Simulation summary

formula & space group & experimental value & functional & result \\
\hline
Cl6CoFeRb & C2, monoclinic & - & r2SCAN+U+rVV10 & electron mass (along a) 18 m_e; electron mass (along b) 22 m_e \\
Al2S8Zn5 & I-4m2, tetragonal & - & r2SCAN & electron mass (in the ab plane) 0.24 m_e; electron mass (along c) 0.27 m_e \\
O2Si & Cmcm, orthorhombic & O2Si (amorphous): electron mass = 0.5 m_e (film, tunnelling effective mass, thermally grown thin oxide, Fowler-Nordheim tunnelling) & r2SCAN & electron mass (along c) 0.61 m_e; electron mass (along b) 0.65 m_e; electron mass (along a) 0.66 m_e \\
Cs2Mo3O12Se & P6_3, hexagonal & - & r2SCAN & electron mass (in the ab plane) 5.9 m_e \\
Br3NPu2 & C2/m, monoclinic & - & r2SCAN+rVV10 & electron mass (along b) 6.4 m_e \\
Li2InGaO4 & P2/m & - & r2SCAN & electron mass (along c) 0.35 m_e; electron mass (along b) 0.36 m_e; electron mass (normal to the bc plane) 0.49 m_e \\
C9H13Cl2N3O4PtS & P-1, triclinic & - & r2SCAN+rVV10 & electron mass (at 3° from [10−1]) 12 m_e; electron mass (at 30° from [101]) 16 m_e \\
C11H13ClN2O & P-1, triclinic & - & r2SCAN+rVV10 & electron mass (along a) 2.9 m_e; electron mass (at 15° from the normal to the ab plane) 25 m_e \\
C14H18N2S6 & P-1 & - & r2SCAN+rVV10 & electron mass (at 3° from b) 1.9 m_e; electron mass (at 4° from a) 21 m_e \\
AlCrGd3S7 & P1, triclinic & - & r2SCAN & electron mass (at 25° from the normal to the bc plane) 6.4 m_e; electron mass (at 13° from [1−10]) 8.1 m_e; electron mass (at 14° from the normal to the ab plane) 17 m_e \\
K6HBr3Cl2 & C2/m & - & r2SCAN+rVV10 & electron mass (at 17° from the normal to the ab plane) 1.1 m_e; electron mass (at 17° from a) 1.2 m_e; electron mass (along b) 1.5 m_e \\
MgMn4O8 & Imm2 & - & r2SCAN+U & electron mass (along c) 0.90 m_e; electron mass (along b) 0.92 m_e; electron mass (along a) 1.0 m_e \\